Calculated properties

compound	case	theory	remark	result
gaseous ReO3(OMe)	name: methoxotrioxorhenium	B2GP-PLYP-D3(BJ)//ωB97X-D3(BJ)	not checked against measurements	adiabatic IE 11.40 eV; EA_v 0.38 eV; adiabatic electron affinity (AEA) 1.17 eV; VDE of the anion 1.69 eV
gaseous ZrI	name: zirconium monoiodide	CCSD(T)//ωB97X-D3(BJ)	not checked against measurements; a ground state's spin is unsure	adiabatic IE 6.37 eV; adiabatic electron affinity (AEA) 1.41 eV